First-principles data

Calculations on As_{In}^0 in orthorhombic Pt10In2AsP (Pmmm, orthorhombic) (28-atom cell, from the pure elements) with r2SCAN+rVV10 (remark: doubtful: it includes the strain energy of another functional's geometry) yield a formation energy of 2.3 eV.

Calculations on a neutral Rb vacancy in RbWN2F (P4/mmm) (30-atom cell, from the pure elements) with PET-MAD-S 1.6 (machine-learned potential) yield a formation energy of 3.1 eV.

With optB88-vdW, we obtain for v_{Se}^0 (next to 3 Ta) in hexagonal TaWSe4 (P-6m2, hexagonal) (24-atom cell, from the pure elements) (remark: doubtful: it includes the strain energy of another functional's geometry) a formation energy of 2.5 eV.

Calculations on P_{As}^0 in orthorhombic InAlAsP (Pmm2, orthorhombic) (32-atom cell, from the pure elements) with PBEsol yield a formation energy of -0.2 eV.

Calculations on v_{S}^0 (site 4 of 8) in trigonal NbWMo2S8 (P3m1, trigonal) (36-atom cell, from the pure elements) with MACE-MPA-0 (machine-learned potential) (remark: doubtful: it includes the strain energy of another functional's geometry) yield a formation energy of 1.7 eV.

With LDA, we obtain for v_{Mo}^0 in cubic Ba2ZnMoO6 (Fm-3m, cubic) (40-atom cell, from the pure elements) (remark: doubtful: it includes the strain energy of another functional's geometry) a formation energy of 16.5 eV.

With rev-vdW-DF2, we obtain for S_{Se}^0 (site 1 of 3) in triclinic Sb4SSe3Te2 (P1, triclinic) (30-atom cell, from the pure elements) a formation energy of -0.1 eV.

With TPSS, we obtain for v_{Pt}^0 in tetragonal Fe2PtPd (I4/mmm, tetragonal) (32-atom cell, from the pure elements) (remark: doubtful: it includes the strain energy of another functional's geometry) a formation energy of 2.7 eV.